First-principles data

- AgCd2GaSe4 (I-42m), Ge substituting for Ga, 1 in 5: PET-OMat-S+D3(BJ) (machine-learned potential) substitution energy 1.35 eV
- Ta2MoAlN2 (P21/m), Zr substituting for Ta (site 1 of 2), 1 in 8: DFT (PBEsol) substitution energy -1.40 eV
- Sr6AgCu (P-31c), Pt substitutional on Ag, sublattice concentration 1/4: r2SCAN+SOC (remark: doubtful: it includes the strain energy of another functional's geometry) substitution energy -1.73 eV
- AgCu2I4 (I-4), Br substitutional on I, sublattice concentration 1/20: HSE06 hybrid DFT substitution energy -0.17 eV
- La3Co2Ge4 (C2/m), Si substitutional on Ge (3-fold site), sublattice concentration 1/12: DFT-LDA (remark: doubtful: it includes the strain energy of another functional's geometry) substitution energy -0.12 eV
- alpha-YSF (P4/nmm), Te substituting for S, 1 in 8: MACE-MPA-0+D3(BJ) (machine-learned potential) substitution energy 2.48 eV
- SC16 GaAs (Pa-3), Mg substitutional on Ga, sublattice concentration 1/16: DFT (PBEsol) substitution energy -0.13 eV
- NaAgIn2Te4 (I-4), Pb substitutional on Ag, sublattice concentration 1/4: r2SCAN meta-GGA substitution energy 0.79 eV